According to rev-vdW-DF2, CH3N(CH3)CH2CH2NCH3 adsorbed on Ni/Si-terminated NiSi(111) has a net Bader charge on the adsorbate of -0.73 e, a work function change on adsorption (one adsorbate per 1.16 nm²) of -1.29 eV and a highest harmonic wavenumber of the adsorbate of 3042 cm-1.

At the r2SCAN+rVV10 level, atomic O adsorbed on bare CoSi2(111), ending in a Si-Co-Si trilayer (adsorbate loading of 0.91 per nm²) (remark: a bond of the surface opens) shows a net Bader charge on the adsorbate of -1.66 e, a work function change on adsorption of -0.30 eV and a magnitude of the adsorbate's Hirshfeld spin moment of 0.00 μB.

According to rev-vdW-DF2, WCl adspecies on the Si termination of tetragonal WSi₂(112) has a net Bader charge on the adsorbate of -0.04 e, a work function change on adsorption (one adsorbate per 1.24 nm²) of 0.19 eV and a highest harmonic wavenumber of the adsorbate of 369 cm-1.

At the r2SCAN+rVV10 level, EtNH2 adsorbed on bare Rh(111) (1.01 intact molecules per nm²) shows a net Bader charge on the adsorbate of 0.17 e and a work function change on adsorption of -1.18 eV.

At the r2SCAN+rVV10 level, HNO₃ adsorbed on silanol-terminated α-cristobalite SiO₂(101), 4.9 single (non-geminal) silanols per nm² (0.61 intact molecules per nm²) shows a net Bader charge on the adsorbate of -0.03 e and a vacuum level shift on adsorption of 0.07 eV.

According to r2SCAN+rVV10, NH adsorbate on a clean NiAl(110) substrate (1.08 intact molecules per nm²) has a net Bader charge on the adsorbate of -1.41 e, a work function change on adsorption of -0.34 eV and a magnitude of the adsorbate's Hirshfeld spin moment of 0.00 μB.

At the r2SCAN+rVV10 level, O adatom on amorphous HfO₂ with 6.7 OH/nm² (adsorbate loading of 0.84 per nm²) (remark: one small patch, and a learned potential made the glass; a bond of the surface opens) shows a net Bader charge on the adsorbate of -0.70 e, a vacuum level shift on adsorption of 0.19 eV and a magnitude of the adsorbate's Hirshfeld spin moment of 0.00 μB.

According to r2SCAN+rVV10, TiN(111) with a full layer of O in place of the next N layer, with adsorbed MoF₆ (1.08 intact molecules per nm²) (remark: an idealized termination; a bond of the surface opens) has a net Bader charge on the adsorbate of -1.03 e and a work function change on adsorption of 0.38 eV.

According to rev-vdW-DF2, CH₂C(CH₂)C(CH₂)CH₂ adsorbed on the Al-terminated RuAl(100) surface has a net Bader charge on the adsorbate of -1.98 e, a work function change on adsorption (one adsorbate per 1.07 nm²) of 0.33 eV and a highest harmonic wavenumber of the adsorbate of 3080 cm-1.

At the rev-vdW-DF2 level, SiFI* on the Si-terminated hexagonal MoSi₂(101̄1) surface (remark: the surface itself rearranges) shows a net Bader charge on the adsorbate of -0.15 e, a work function change on adsorption (one adsorbate per 1.07 nm²) of 0.00 eV and a highest harmonic wavenumber of the adsorbate of 813 cm-1.

According to rev-vdW-DF2, adsorbed Si₂H₆ on Mo(110) with preadsorbed Br at 5.3 atoms/nm² (periodic surface cell of 1.12 square nanometres) (remark: an adsorbed state may be short-lived; only a state on top of the layer, and a chemisorbed one may have been missed; it may split as it lands) has a net Bader charge on the adsorbate of -0.01 e, a work function change on adsorption of 0.02 eV and a highest harmonic wavenumber of the adsorbate of 2161 cm-1.

At the rev-vdW-DF2 level, H2 adsorbed on Ir(111) precovered with 13.6 F per nm² (1.03 nm² cell) shows a net Bader charge on the adsorbate of 0.20 e, a work function change on adsorption of -0.20 eV and a highest harmonic wavenumber of the adsorbate of 2603 cm-1.

At the r2SCAN+rVV10 level, atomic N adsorbed on a free monolayer of h-BN (adsorbate loading of 0.74 per nm²) shows a net Bader charge on the adsorbate of -0.66 e, a vacuum level shift on adsorption of 0.29 eV and a magnitude of the adsorbate's Hirshfeld spin moment of 0.79 μB.

According to r2SCAN+rVV10, hydroxylated rutile SnO₂(110) with 4.7 terminal OH and 4.7 bridging OH per nm², with CO₂ adsorbed (0.78 intact molecules per nm²) has a net Bader charge on the adsorbate of -0.02 e and a vacuum level shift on adsorption of 0.01 eV.

According to rev-vdW-DF2, CoO(acac) adsorbed on Co(0001) (acac: acetylacetonate) has a net Bader charge on the adsorbate of -0.85 e, a work function change on adsorption (one adsorbate per 0.85 nm²) of -1.30 eV and a highest harmonic wavenumber of the adsorbate of 3112 cm-1.

According to rev-vdW-DF2, Ti(CH₃)I₃/γ-TiAl(110) (Al-terminated) has a net Bader charge on the adsorbate of -1.48 e, a work function change on adsorption (one adsorbate per 1.37 nm²) of 0.21 eV and a highest harmonic wavenumber of the adsorbate of 3004 cm-1.

According to rev-vdW-DF2, AlH₃Cl adsorbed on the Al-terminated Al₃Ta(110) surface has a net Bader charge on the adsorbate of -1.49 e, a work function change on adsorption (one adsorbate per 1.4 nm²) of 0.33 eV and a highest harmonic wavenumber of the adsorbate of 1306 cm-1.

According to rev-vdW-DF2, the H₂ adsorbate on Ru(0001) precovered with acetylacetonate (acac) at an areal density of 2.5 nm⁻² (1.59 nm² cell, acac: acetylacetonate) has a net Bader charge on the adsorbate of -0.06 e, a work function change on adsorption of -0.13 eV and a highest harmonic wavenumber of the adsorbate of 2312 cm-1.

According to rev-vdW-DF2, Co(CH3NC(CH3)NCH2)(Me-amd) adsorbed on Co/Si-terminated CoSi(100) (Me-amd: N,N'-dimethylacetamidinate) (remark: some starts fell apart, so it may be short-lived) has a net Bader charge on the adsorbate of -1.75 e, a work function change on adsorption (one adsorbate per 1.56 nm²) of -1.35 eV and a highest harmonic wavenumber of the adsorbate of 3061 cm-1.

According to rev-vdW-DF2, Mo(HI)(NH)I2 adsorbed on Mo/N-terminated β-Mo2N(001) (remark: a bond is so stretched that an adsorbate may be little more than its pieces; the program warned about an electronic state; some starts fell apart, so it may be short-lived) has a net Bader charge on the adsorbate of -1.07 e, a work function change on adsorption (one adsorbate per 1.08 nm²) of -0.38 eV and a highest harmonic wavenumber of the adsorbate of 3376 cm-1.

According to rev-vdW-DF2, NbH3Cp2 adsorbed on Si-terminated NbSi2(10-12) precovered with 4.9 I per nm² (periodic surface cell of 2.05 square nanometres) (remark: the surface itself rearranges) has a net Bader charge on the adsorbate of 0.00 e, a work function change on adsorption of -0.80 eV and a highest harmonic wavenumber of the adsorbate of 3169 cm-1.

According to r2SCAN+rVV10, atomic O adsorbed on bare tetragonal SrTiO3(001), SrO-ended (adsorbate loading of 0.83 per nm²) (remark: the real surface's reconstruction is left out) has a net Bader charge on the adsorbate of -0.75 e, a vacuum level shift on adsorption of 0.44 eV and a magnitude of the adsorbate's Hirshfeld spin moment of 0.00 μB.

According to r2SCAN+rVV10, atomic fluorine on bare m-ZrO₂(1̄11) (adsorbate loading of 0.75 per nm²) has a net Bader charge on the adsorbate of -0.78 e, a vacuum level shift on adsorption of 0.13 eV and a magnitude of the adsorbate's Hirshfeld spin moment of 0.00 μB.

At the rev-vdW-DF2 level, HBr(ads) on TiSi₂(111) (C54 phase, Si termination) with a precoverage of 18.4 Si/nm² (periodic surface cell of 1.36 square nanometres) (remark: the surface itself rearranges; the layer rearranges into a lower form than its reference; an adsorbed state may be short-lived; the layer is metastable) shows a net Bader charge on the adsorbate of -0.13 e, a work function change on adsorption of 0.24 eV and a highest harmonic wavenumber of the adsorbate of 1637 cm-1.